First-principles data

amorphous Al-Ta-O (cation ratio Al:Ta = 53:47) | r2SCAN with HSE06's shift (remark: a learned potential made the glass) | calculated Tauc gap: 4.977 eV | refractive index at 633 nm: 1.892
amorphous gallium-silicon-tellurium (8 at.% Ga, 23 at.% Si and 69 at.% Te) | r2SCAN with HSE06's shift (remark: a learned potential made the glass; this method failed a lab check: Tauc gap, between like materials) | calculated Tauc gap: 1.034 eV
amorphous germanium-antimony-tellurium-selenium (16 at.% Ge, 13 at.% Sb, 42 at.% Te and 29 at.% Se) | r2SCAN with HSE06's shift (remark: a learned potential made the glass; this method failed a lab check: Tauc gap, between like materials) | calculated Tauc gap: 0.928 eV
amorphous Nb-Ti-La-O (cation ratio Nb:Ti:La = 40:38:22) | r2SCAN with HSE06's shift (remark: a learned potential made the glass) | calculated Tauc gap: 4.280 eV | refractive index at 633 nm: 2.232
amorphous germanium-tellurium-selenium (35 at.% Ge, 36 at.% Te and 29 at.% Se) | r2SCAN with HSE06's shift (remark: a learned potential made the glass; this method failed a lab check: Tauc gap, between like materials) | calculated Tauc gap: 0.805 eV
amorphous gallium-germanium-tellurium-selenium (28 at.% Ga, 29 at.% Ge, 26 at.% Te and 17 at.% Se) | r2SCAN with HSE06's shift (remark: a learned potential made the glass; this method failed a lab check: Tauc gap, between like materials) | calculated Tauc gap: 0.885 eV
amorphous Si-B-Li-O (cation ratio Si:B:Li = 74:18:8) | r2SCAN with HSE06's shift (remark: a learned potential made the glass) | calculated Tauc gap: 7.798 eV | refractive index at 633 nm: 1.483
amorphous B-P-Zr-Li-O (cation ratio B:P:Zr:Li = 51:21:18:10) | r2SCAN with HSE06's shift (remark: a learned potential made the glass) | calculated Tauc gap: 6.042 eV | refractive index at 633 nm: 1.651
amorphous germanium-tellurium-selenium (14 at.% Ge, 76 at.% Te and 10 at.% Se) | r2SCAN with HSE06's shift (remark: a learned potential made the glass; this method failed a lab check: Tauc gap, between like materials) | calculated Tauc gap: 0.702 eV
amorphous Si₃₅.₃B₂.₉Zr₂.₉O₁₅.₃N₄₃.₆ | r2SCAN with HSE06's shift (remark: a learned potential made the glass) | calculated Tauc gap: 3.681 eV | refractive index at 633 nm: 1.966
amorphous Hf₂₂.₈Y₈.₃Al₆.₈O₄₉.₇N₁₂.₄ | r2SCAN with HSE06's shift (remark: a learned potential made the glass) | calculated Tauc gap: 3.955 eV | refractive index at 633 nm: 2.140
amorphous Si-Al-Mg-O (cation ratio Si:Al:Mg = 46:31:23) | r2SCAN with HSE06's shift (remark: a learned potential made the glass) | calculated Tauc gap: 6.104 eV | refractive index at 633 nm: 1.572
amorphous Ge24Se62Te14 | r2SCAN with HSE06's shift (remark: a learned potential made the glass; this method failed a lab check: Tauc gap, between like materials) | calculated Tauc gap: 1.530 eV
amorphous Ge35S65 | r2SCAN with HSE06's shift (remark: a learned potential made the glass; this method failed a lab check: Tauc gap, between like materials) | calculated Tauc gap: 2.383 eV
amorphous germanium-tellurium-sulfur (21 at.% Ge, 65 at.% Te and 14 at.% S) | r2SCAN with HSE06's shift (remark: a learned potential made the glass; this method failed a lab check: Tauc gap, between like materials) | calculated Tauc gap: 0.774 eV
amorphous phosphorus-selenium (8 at.% P and 92 at.% Se) | r2SCAN with HSE06's shift (remark: a learned potential made the glass; this method failed a lab check: Tauc gap, between like materials) | calculated Tauc gap: 1.503 eV
amorphous Al-Ge-O (cation ratio Al:Ge = 64:36) | r2SCAN with HSE06's shift (remark: a learned potential made the glass) | calculated Tauc gap: 4.845 eV | refractive index at 633 nm: 1.730
amorphous Al65P22K8Ca5 oxide | r2SCAN with HSE06's shift (remark: a learned potential made the glass) | calculated Tauc gap: 6.156 eV | refractive index at 633 nm: 1.587
amorphous Nb58Zr18Te24 oxide | r2SCAN with HSE06's shift (remark: a learned potential made the glass) | calculated Tauc gap: 3.776 eV | refractive index at 633 nm: 2.201
amorphous Si₃₇.₈B₄.₇O₇.₅N₅₀.₁ | r2SCAN with HSE06's shift (remark: a learned potential made the glass) | calculated Tauc gap: 4.606 eV | refractive index at 633 nm: 1.943
amorphous Hf-Al-Si-O (cation ratio Hf:Al:Si = 35:33:32) | r2SCAN with HSE06's shift (remark: a learned potential made the glass) | calculated Tauc gap: 5.976 eV | refractive index at 633 nm: 1.775
amorphous indium-antimony-selenium (11 at.% In, 33 at.% Sb and 56 at.% Se) | r2SCAN with HSE06's shift (remark: a learned potential made the glass; this method failed a lab check: Tauc gap, between like materials) | calculated Tauc gap: 1.143 eV
amorphous Si-B-Mg-O (cation ratio Si:B:Mg = 65:21:14) | r2SCAN with HSE06's shift (remark: a learned potential made the glass) | calculated Tauc gap: 7.092 eV | refractive index at 633 nm: 1.486
amorphous B-Zn-Si-K-O (cation ratio B:Zn:Si:K = 56:21:15:8) | r2SCAN with HSE06's shift (remark: a learned potential made the glass) | calculated Tauc gap: 5.525 eV | refractive index at 633 nm: 1.566